[r2SCAN with spin–orbit coupling] Sc₃AsTe₃ [P2₁/m], conduction electrons (remark: The undoped crystal's own electrons and holes change the coefficient by 10 μV/K or more up to 10²⁰ per cm³ at 300 K, up to 10²¹ at 600 K and up to 10²¹ at 900 K, and the second set's often at heavier doping and lower temperature too. Those values hang on the overlap, and on giving electrons and holes the same relaxation time. r2SCAN can close a real gap): Seebeck coefficient at 600 K (doping 1e+18 per cm³) = -16 μV/K, Seebeck coefficient at 600 K (doping 1e+19 per cm³) = -17 μV/K, Seebeck coefficient at 600 K (doping 1e+20 per cm³) = -22 μV/K, Seebeck coefficient at 600 K (doping 1e+21 per cm³) = -33 μV/K